Simulation summary

Ra2CuPoO6 [Fm-3m], neutral Po-on-Cu antisite, 40-atom cell / HSE / near-Fermi-level density of states (DOS, window half-width ≈ 0.4 eV): 0.105 states/eV per atom
LaCu10In [Pmmm], neutral V_Cu center (site 1 of 5), 24-atom cell / r²SCAN / near-Fermi-level density of states (DOS, window half-width ≈ 0.4 eV): 0.397 states/eV per atom
Sc4AuZnGa2 [R-3m], neutral V_Ga center, 32-atom cell / r²SCAN / near-Fermi-level density of states (DOS, window half-width ≈ 0.4 eV): 0.685 states/eV per atom
Au4InSn2 [Pbam] / v2-sregTM (remark: doubtful) / near-Fermi-level density of states (DOS, window half-width ≈ 0.4 eV): 0.318 states/eV per atom
Ca4PdAu2Ag [R-3m], neutral V_Ag center, 32-atom cell / r²SCAN / near-Fermi-level density of states (DOS, window half-width ≈ 0.4 eV): 0.550 states/eV per atom
Ti5Ru6Al [Immm], neutral Ti_Ru center (next to 2 Al and 6 Ti), 24-atom cell / r²SCAN / near-Fermi-level density of states (DOS, window half-width ≈ 0.4 eV): 0.483 states/eV per atom
La2PtPdP2 [P-6m2], S_P center (next to 3 Pd), 1 in 8 / MGGAC / near-Fermi-level density of states (DOS, window half-width ≈ 0.4 eV): 0.473 states/eV per atom
anti-ThCr2Si2-type La2BiO2, Nb_La center, 10% Nb / HSE12s / near-Fermi-level density of states (DOS, window half-width ≈ 0.4 eV): 0.245 states/eV per atom
WOBr2I2 [C2/m] / r2SCAN+rVV10 / near-Fermi-level density of states (DOS, window half-width ≈ 0.4 eV): 0.220 states/eV per atom
Ti5In6 [C2/m], V substituting for Ti (site 2 of 3), 1 in 15 / r²SCAN / near-Fermi-level density of states (DOS, window half-width ≈ 0.4 eV): 0.660 states/eV per atom / spin polarization ratio near the Fermi energy: 6.40 % / largest atomic spin magnetic moment: 2.515 Bohr magnetons
LaPt4Ni [P-31m], neutral Pt vacancy (8-fold site), 36-atom cell / GGA-PBEsol / near-Fermi-level density of states (DOS, window half-width ≈ 0.4 eV): 0.782 states/eV per atom
Ca2Co3O8 [C2/m] / N12 / near-Fermi-level density of states (DOS, window half-width ≈ 0.4 eV): 0.491 states/eV per atom / spin polarization ratio near the Fermi energy: -66.15 % / largest atomic spin magnetic moment: 0.635 Bohr magnetons